{"formula": "CaZn2AlSi", "sg": "Imm2", "xc": "DFT-r2SCAN", "ħω_p (intraband, unscreened) [eV]": 4.82, "minimum principal-axis bare plasma energy ħω_p,min [eV]": 2.89, "lowest plasmon energy [eV]": 13.74, "absorptance averaged over the solar spectrum in the opaque limit [%]": 46, "visible light transmittance of a 10 nm film [%]": 20, "width of the hyperbolic frequency range [eV]": 0.49}
{"formula": "HfZrMn4", "sg": "R3m", "xc": "DFT-r2SCAN", "shortest Mn–Mn distance [Å]": 2.53, "nearest-neighbour bond length d(Hf–Mn) [Å]": 2.94, "nearest-neighbour bond length d(Zr–Mn) [Å]": 2.95}
{"formula": "rhombohedral B2CaO6Te", "sg": "R-3", "xc": "DFT-r2SCAN", "electron density-of-states effective mass [m_e]": 2.5, "effective density of states in the conduction band at 300 K [cm⁻³]": 1e+20, "energy separation to the next conduction band [eV]": 0.72, "hole effective mass mp* [m_e]": 3.9, "mdh* [m_e]": 13, "NV (300 K) [cm⁻³]": 1.2e+21}
{"formula": "tetragonal AlIr2SbTa2", "sg": "I-42d", "xc": "DFT-r2SCAN", "electron density-of-states effective mass [m_e]": 0.46, "effective density of states in the conduction band at 300 K [cm⁻³]": 7.8e+18, "energy separation to the next conduction band [eV]": 0.00, "hole effective mass mp* [m_e]": 0.67, "mdh* [m_e]": 1.1, "NV (300 K) [cm⁻³]": 3.1e+19}
{"formula": "orthorhombic Nb6Ta5Ti", "sg": "Immm", "xc": "DFT-r2SCAN", "mean Ti Bader volume [Å^3]": 11.8, "mean Ta Bader volume [Å^3]": 19.3, "mean Nb Bader volume [Å^3]": 17.9}
{"formula": "Ag2Au6Zn3", "sg": "C2/m", "xc": "DFT-r2SCAN", "mean atomic volume [A^3/atom]": 16.5}
{"formula": "Cs2AgPdO4", "sg": "Amm2", "xc": "DFT-r2SCAN", "Bader partial charge averaged over Cs sites [e]": 0.87, "Bader partial charge averaged over Ag sites [e]": 1.10, "Bader partial charge averaged over Pd sites [e]": 1.01, "Bader partial charge averaged over O sites [e]": -0.96}
{"formula": "tetragonal CaCuSb2", "sg": "P4/nmm", "xc": "DFT-r2SCAN", "Re(ε) at 633 nm": -4.3, "imaginary part of the dielectric constant at a wavelength of 633 nm": 5.8}
{"formula": "tetragonal BaLaMn2Se5", "sg": "P4/mmm", "xc": "r²SCAN+rVV10", "plasma frequency [eV]": 2.52, "root-mean-square Fermi velocity [×10⁵ m/s]": 7.33, "ρλ [×10⁻¹⁶ Ω m²]": 61.8, "lowest plasma frequency ωp [eV]": 0.14, "maximum plasma frequency [eV]": 3.09, "ρλ product along the best axis [×10⁻¹⁶ Ω m²]": 41.2}
{"formula": "ThH2Br2", "sg": "R-3m", "xc": "r²SCAN+rVV10", "EFG tensor eigenvalue Vzz for Th [×10²¹ V/m²]": 33.3, "ηQ(Th)": 0.00, "magnitude of the Th quadrupole coupling constant [MHz]": 2506, "highest ν_NQR(Th) [MHz]": 752, "EFG tensor eigenvalue Vzz for H [×10²¹ V/m²]": -0.54, "ηQ(H)": 0.00}
{"formula": "tetragonal EuIO", "sg": "P4/nmm", "xc": "r²SCAN+rVV10", "mean Eu Bader volume [Å^3]": 16.7, "mean O Bader volume [Å^3]": 12.8, "mean I Bader volume [Å^3]": 43.9}
{"formula": "orthorhombic Ca2CuPd2", "sg": "Immm", "xc": "DFT-r2SCAN", "bulk modulus B [GPa]": 73}